DFT results

interstitial O near the SiO$_{2}$/GaN(1$\bar{1}$00) interface, 0.7 Å into the amorphous SiO2 from interface 1, bonded to 2 Ga + 1 Si at charge +2, bonded to 1 Ga + 1 Si at charge -2, Fermi level at the VBM of GaN, against O2 molecules
functional: DFT-HSE06
remark: one site in one model; includes a wider rearrangement of the stack; the defect moves or rebonds away from this site; not checked against measurements
E$_{f}$ (q = +2): -1.79 eV
E$_{f}$ (q = +1): -0.81 eV

free-standing (111) slab of monoclinic (P21/c) ZrO$_{2}$ with 6 cation layers, bare slab, 2 Gd_Zr + 1 V_O per 49 Å² cell, Gd in the 2nd cation layer
functional: r2SCAN+rVV10
remark: this method missed its lab check
dopant segregation energy relative to the middle of the slab (negative = favorable): -0.586 eV per Gd

bare Rh(111), band of the antisymmetric deformation of CH3 bonded to In (4 modes per cell) at the reacting site after the step InMe3 → InMe2* + Me*, 1.0 nm² cell
functional: r2SCAN+rVV10
remark: such values missed their lab check in r2SCAN+rVV10; the product may have lower forms
min. harmonic freq. in the band: 1414 cm⁻¹
position of the band's highest-lying mode in the harmonic approximation: 1434 cm⁻¹

amorphous indium-zinc oxide (1:2 In:Zn), O atom (bonded to 2 In and 2 Zn; to 2 In and 3 Zn without the defect; 2.95 Å from the defect) at interstitial H (charge +1; as a hydroxyl; nearest metals Zn at 2.2 Å, In at 2.5 Å, In at 2.7 Å, Zn at 2.8 Å and Zn at 2.9 Å)
functional: LAK on r2SCAN geometries
remark: such values missed their lab check; a learned potential made the glass
C_Q(¹⁷O): 2.98 MHz

[Mo(HPO$_{4}$)(H$_{2}$O)$_{5}$]⁺(aq), octahedral, quartet, ligand bound by 1 phosphoryl O, protonated at phosphoryl O; ligand, in any protonation state: phosphate
functional: B3LYP-D4/C-PCM with no outer waters
bond distance d(O–H) for the H with the most positive atomic charge: 0.973 Å
vibrational ZPE: 399.2 kJ/mol
ligancy of Mo: 6

beta-gallium oxide, carbon–lithium defect pair ($\mathrm{C_{O}}$–$\mathrm{Li_{Ga}}$), charge +1, spin 1/2, on the Ga site with 6 O at a mean 2.00 Å and the O site with 4 Ga at a mean 2.01 Å, about Cs symmetry, nucleus: Ga with 3 O at 1.83 to 1.84 Å and 1 C at 2.01 Å, 2.01 Å from the atom with the most spin
functional: PBEsol on HSE06 geometries
remark: this charge is never the stable one
e²qQ/h for ⁶⁹Ga: -21.8 MHz
∫(ρ↑ − ρ↓) dV over the atom's Voronoi cell: 0.044 electrons

monoclinic hafnium oxide, yttrium–vacancy defect pair ($\mathrm{Y_{Hf}}$–$\mathrm{Vac_{O}}$), lowest-energy configuration for each charge state
functional: DFT-HSE06
remark: not checked against measurements
ΔE^f (q = -1, E$_{F}$ = E$_{v}$, hydrostatic, ΔV/V$_{0}$ = -1.5%): 90 meV
ΔE^f (q = -1, E$_{F}$ = E$_{v}$, hydrostatic, ΔV/V$_{0}$ = +1.5%): -79 meV
ΔE$_{form}$ (-2% biaxial strain, (001) plane, q = -1, E$_{F}$ at VBM): 224 meV
ΔE$_{form}$ (+2% biaxial strain, (001) plane, q = -1, E$_{F}$ at VBM): -214 meV
ΔE^f (q = -1, E$_{F}$ = E$_{v}$, σ ∥ [100], ε = -1%): 54 meV
ΔE^f (q = -1, E$_{F}$ = E$_{v}$, σ ∥ [100], ε = +1%): -58 meV

phosphosilicate glass with one P to eight Si (modelled as Si32P4O74), reaction P=O + H2 → P(H)-OH of one molecule with one P=O bond, at one 1.45 Å bond picked as typical, with the attacked P bonded to O at 1.45, O at 1.57, O at 1.57 and O at 1.58 Å, and the double bond's O to 1 P, with the molecule beside it, before it reacts
functional: r2SCAN+rVV10
remark: the glass is a bond-switching model
distance from the attacked P to the double bond's O: 1.45 Å
distance of the molecule's attacking hydrogen atom from the attacked phosphorus atom: 4.16 Å
d(H_attacking–H_transferred): 0.75 Å
O–H distance for the double-bonded O and the transferred H: 3.58 Å

amorphous In-Ga oxide (In:Ga = 1:2), O atom (neighbours Ga at 1.85 Å (which has 4 O), Ga at 1.90 Å (5 O), In at 2.11 Å (5 O); 2.6 Å from the defect) at an O vacancy (charge +2; the missing O was bonded to 3 Ga; nearest metals Ga at 1.8 Å, Ga at 2.1 Å, Ga at 2.8 Å, In at 3.1 Å and Ga at 3.5 Å), 1 eV broadening, energy scale calibrated to ZnO's measured peak
functional: LAK with a full core hole on r2SCAN geometries
remark: not checked against measurements; a learned potential made the glass
O K-edge absorption cross section at the 1st of 2 peaks: 1.45 Mb
absolute height of the 2nd of 2 peaks in the oxygen K-edge absorption spectrum: 0.66 Mb

hexagonal lanthanum oxide (P$\bar{3}$m1), lanthanum-site bismuth, total spin moment of 0 μB in the 0 charge state and 1 μB in the -1 charge state, with a metastable structure in the 0 charge state
functional: DFT-r2SCAN
remark: one charge is never the lowest (negative U); such values missed their lab check
energy released on relaxing charge state 0 from the equilibrium geometry of charge state -1 to its own: 1.31 eV
Huang–Rhys factor S for relaxation in charge state 0 from the geometry of charge state -1: 55
effective vibrational quantum ħΩ at charge 0 along the generalized coordinate Q between charge states 0 and -1: 20 meV
effective vibrational quantum ħΩ at charge -1 along the generalized coordinate Q between charge states 0 and -1: 20 meV

amorphous In-Ga-Zn-O (In:Ga:Zn = 3:1:1), O atom (of a hydroxyl; neighbours Ga at 1.92 Å (which has 6 O), Zn at 2.03 Å (5 O), In at 2.59 Å (6 O); H at 0.984 Å; 0.98 Å from the defect) at interstitial H (charge +1; as a hydroxyl; nearest metals Ga at 2.4 Å, Zn at 2.4 Å, Zn at 2.7 Å, In at 3.0 Å and In at 3.2 Å)
functional: r2SCAN with half a core hole
remark: such values missed their lab check; a learned potential made the glass
defect-induced shift of the same atom's O K-edge onset: 2.10 eV
defect-induced shift of the same atom's O K-edge absorption centroid: 1.37 eV

one Na adatom on Si(111):Cl (one Cl on each surface Si)
functional: r2SCAN+rVV10
remark: may depend on the cell and k-mesh
shortest interatomic distance to Cl at the top of the lowest hopping barrier: 2.54 Å
adatom height at the transition state of the easiest hop, relative to the clean surface's outermost atom: 1.05 Å
magnitude of the adatom's Hirshfeld spin moment at the transition state of the lowest-barrier hop: 0.00 μB

amorphous In-Ga-Zn oxide (In:Ga:Zn = 5:1:6), In atom (bonded to 3 O; to 4 O without the defect; 1.88 Å from the defect) at an O vacancy holding one H (charge -1; as H on metal; the missing O was bonded to 2 In and 2 Zn; nearest metals Zn at 1.8 Å, In at 1.9 Å, In at 1.9 Å, Zn at 2.5 Å and Zn at 3.1 Å)
functional: DFT-r2SCAN
remark: not checked against measurements; a learned potential made the glass; the structure isn't a minimum in HSE06; metals trap two of the electrons, and in HSE06 such forms are almost never as stable as charge +1; without the cell's charged background, about 0.2 eV higher per unit of positive charge; with the core hole its sign may differ
initial-state indium 1s core-electron binding energy minus its mean value in the film without defects: 0.60 eV
initial-state In 1s core-level shift (CLS) from the same atom's binding energy in the pristine structure: 0.37 eV

Sr adatom on free-standing 1H-WS$_{2}$ monolayer with a WS_6 vacancy, one W removed with all six nearest S, adsorption minimum, periodically repeated 74-atom sheet
functional: HSE06+rVV10 on r2SCAN+rVV10 geometries
HOMO energy relative to the vacuum level on the atom's side: -5.47 eV
E$_{LUMO}$ − E$_{vac}$ (atom side): -4.75 eV

cubic cadmium telluride (F$\bar{4}$3m), (100) surface plane, relaxed 1×1 slab with Te and Cd terminations, thickness 19.7 Å, interlayer spacing at the cut 1.64 Å, Cd-terminated surface, Te at a depth of 0.14 Å from the outermost atom
functional: DFT-r2SCAN
remark: the clean faces are a reconstruction, which may need heat to form; may depend on the slab's thickness
atomic displacement along the outward surface normal from the bulk-truncated position: 0.32 Å
in-plane displacement from the bulk position: 0.03 Å
q$_{Bader}$: -0.60 e
nearest Te–Cd separation: 2.935 Å
magnetic moment on the atom: 0.00 μB

RuAl(110) surface carrying 4.0 F atoms per nm² on its terrace, etch step *RuF2 + *F → RuF3(g) (the Ru is an adatom, and takes F from the terrace), periodic surface cell, 1.00 nm² in area
functional: RPBE//r2SCAN+rVV10
remark: not checked against measurements; a higher saddle may lie on the way; its electronic state is in doubt; r2SCAN+rVV10's magnetism here may be an artefact
E$_{act}$: 0.91 eV
activation energy of the reverse reaction, measured from the adsorbed products: 0.12 eV

Mo(110)/w-Al$_{0.67}$Sc$_{0.33}$N(0001)/Mo(110) capacitor in short circuit, 8 cation planes thick, ordered alloy with zigzag chains of the rarer cation, bcc Mo strained to fit the film, abrupt single-domain model, polarized from bottom to top, with one N vacancy in the layer of cation plane 7 from the bottom, one per 83 Å², neutral cell
functional: RPBE on r2SCAN+rVV10 geometries
remark: not checked against measurements; includes a slide or shear of the stack
vacancy formation energy E$_{f}$ (N$_{2}$ reference at 0 K, no correction): 3.37 eV

(100) surface of Si$_{0.5}$Ge$_{0.5}$ in the 2×1 reconstruction with one H at each end of every dimer, etch step (*Si)2SiH2 → the surface without it + SiH2(g) (SiH2 leaving; once the site has reacted with 1 H2), initial d(Si–H) = 1.49 and 1.49 Å, d(Si–Si) = 2.35 and 2.35 Å at the reacting Si, 2.35 Å bond cleaved, 1.22 nm² supercell
functional: rev-vdW-DF2//r2SCAN+rVV10
remark: r2SCAN+rVV10 missed its lab check on desorption; one random arrangement of the alloy
ΔE$_{r}$ (final state: separated products): 4.37 eV

fcc Al Σ5 (001) twist grain boundary containing Cu, replacing the most tightly squeezed aluminum atom, one solute atom for every 0.80 nm²
functional: DFT-r2SCAN
remark: this method missed its lab check
solute segregation energy, referenced to a substitutional site in bulk Al (negative values favour segregation): -0.02 eV

α-cristobalite SiO$_{2}$(101) slab with 4.9 single Si–OH groups per square nanometer of surface, reaction In-O-H* + SiH3(NiPr2) → In-O-SiH3* + HNiPr2 (next cycle's ligand exchange; following O-H* + InMe3 → O-InMe2* + CH4 and then O-InMe2* + H2O → O-InMe(OH)* + CH4 and then O-InMe(OH)* + H2O → O-In(OH)2* + CH4; the grafted In is bonded to one O and one OH of the surface), simulation box cross-sectional area: 1.63 nm2
functional: RPBE//r2SCAN+rVV10
remark: not checked against measurements; the starting surface has a lower form
adsorption energy E$_{ads}$ of the reactant (negative = exothermic): 0.75 eV

zinc-blende AlAs (F-43m), Cr on Al's site, net spin 2 μB at charge +1 and 3 μB at charge 0
functional: DFT-r2SCAN
remark: may be a broken-symmetry spin state; from an extrapolated curve; such barriers missed their lab check, and real ones can be far lower
classical electron capture barrier at charge +1 from the configuration coordinate diagram: 1.83 eV
ΔE$_{b}$ for hole capture, q = 0 (classical, from potential energy curves along the configuration coordinate): 0.08 eV

monoclinic IGZO (P2/m), hafnium–oxygen defect pair ($\mathrm{Hf_{In}}$–$\mathrm{O_{i}}$), ordered cation arrangement, at the In site with 6 O nearest neighbours, mean distance 2.19 Å, net magnetization 1 μB in charge state 0 and 0 μB in charge state -1
functional: DD-r2SCAN
remark: one charge is never the lowest (negative U); such barriers missed their lab check, and real ones can be far lower
classical electron capture barrier at charge 0 from the configuration coordinate diagram: 0.05 eV
Marcus electron-capture barrier, q = 0: 0.03 eV
ΔE$_{b}$ for hole capture, q = -1 (classical, from potential energy curves along the configuration coordinate): 0.65 eV
Marcus activation energy for hole capture by the defect in charge state -1: 0.26 eV

copper diffusion along the coincidence-site-lattice interface between iridium (111) and titanium-terminated TiN(111), 16:13 lattice match, 13.9° rotation, strains of 0.8% and 0.8% in TiN
functional: RPBE
remark: the same calculation in r2SCAN missed its lab check; an idealized interface
energy difference between substitutional Cu and the most stable state of Cu there: 0.00 eV

hydroxylated α-Al$_{2}$O$_{3}$(0001) (15.3 bridging OH/nm²), Cl atom (in Cl2Hf; bonded to Hf; one of 2 alike) of the adsorbed product of the step O-H* + O-HfCl3* → (O)2HfCl2* + HCl (earlier: HfCl4 binds at O-H and loses Cl as HCl), adsorbed at a surface density of 0.73 × 10¹⁴ per cm²
functional: HSE06 ΔSCF on r2SCAN+rVV10 geometries
remark: its lab check passed, but had no case like this; the product may have lower forms
E$_{B}$(Cl 2p3/2) (adsorbate-free surface E$_{vac}$ = 0, calibrated to one experimental line): 202.67 eV